Calculated properties

Co2Rh4Ir5 in C2/m by DFT (r2SCAN) => average volume of cobalt atoms by Bader partitioning 10.0 Å^3, average volume of rhodium atoms by Bader partitioning 13.7 Å^3, average volume of iridium atoms by Bader partitioning 14.8 Å^3
SrPd3Hf4O12 in Im-3 by DFT (r2SCAN) => average volume of strontium atoms by Bader partitioning 14.7 Å^3, average volume of palladium atoms by Bader partitioning 15.2 Å^3, average volume of hafnium atoms by Bader partitioning 9.9 Å^3, average volume of oxygen atoms by Bader partitioning 11.8 Å^3
AgMn(PO4)2 in P-1 by r2SCAN+U => electric field gradient Vzz at Ag -9.83 ×10²¹ V/m², EFG asymmetry parameter η at the Ag site 0.34, electric field gradient Vzz at Mn -1.67 ×10²¹ V/m², EFG asymmetry parameter η at the Mn site 0.58, Mn NQCC (absolute value) 13.3 MHz, Mn NQR frequency ν_NQR (highest line) 3.78 MHz
CuTiSnS4 in Imma by DFT (r2SCAN) => absolute value of the spin moment μS at the Ti site (SOC included) 0.38 μ_B